Compound & Space group & Case & Theory & Closest bismuth–selenium distance, charge state +1 [Å] & Δr(Bi) from the lattice site, q = +1 [Å] & Closest bismuth–selenium distance, charge state 0 [Å] & Δr(Bi) from the lattice site, q = 0 [Å] & Closest bismuth–selenium distance, charge state -1 [Å] & Δr(Bi) from the lattice site, q = -1 [Å] \\
\hline
MgSe2Zn & P-4m2, tetragonal & Bi(Zn), chemically ordered alloy & DD-RSH-CAM & 2.78 & 0.01 & 2.78 & 0.72 & 2.82 & 0.90 \\